First-principles data

Mo3 S5 Te1 (space group Cm, No. 8); rVV10; mean distance from the Mo site to its 6 nearest neighbours: 2.492 Å
Sn2MoS2Se4 (space group P-3m1); r2SCAN+rVV10; mean distance from the Mo site to its 6 nearest neighbours: 2.497 Å